Calculations on the reaction Ru(EtCp)(dmpd)* → Ru(CH3C(CH)CHC(CH2)CH3)(EtCp)* + H* on Ru(0001) precovered with 0.6 (EtCp) per nm² (1.59 nm² cell, dmpd: 2,4-dimethylpentadienyl) with harmonic transition-state theory on optB88-vdW//rev-vdW-DF2 (remark: the same calculation in rev-vdW-DF2 missed its lab check on clean surfaces' barriers; may be too fast, as any rise to the separated fragments isn't counted) yield a log10(kf/s⁻¹) at 200 °C of 9.3, a log10(kf/s⁻¹) at 300 °C of 9.9 and a log10(kf/s⁻¹) at 400 °C of 10.3.
Calculations on SiHCl3* dissociation to SiCl3* + H* at the (110) surface of molybdenum with harmonic transition-state theory on optB88-vdW//rev-vdW-DF2 (remark: the same calculation in rev-vdW-DF2 missed its lab check on barriers; it probably has a faster way to split; the saddle is mainly another motion than the bond's breaking) yield a log10(kf/s⁻¹) at 200 °C of 11.0, a log10(kf/s⁻¹) at 300 °C of 11.3, a log10(kf/s⁻¹) at 400 °C of 11.4, a log10(k_rev/s⁻¹) at 300 °C, per site at unit coverages of -6.8 and a log10 of the reaction probability per incident gas molecule at 300 °C of -0.1.
Calculations on RhF6_ads + BH2_ads → RhF5_ads + BH2F_ads over Rh(111) with harmonic transition-state theory on RPBE//rev-vdW-DF2 (remark: further bonds break past the saddle) yield a log10 of the site-normalized forward rate constant in s⁻¹ at unit coverages, 200 °C of 7.9, a log10 of the site-normalized forward rate constant in s⁻¹ at unit coverages, 300 °C of 8.8, a log10 of the site-normalized forward rate constant in s⁻¹ at unit coverages, 400 °C of 9.4 and a log10(k_rev/s⁻¹) at 300 °C, per site at unit coverages of 1.5.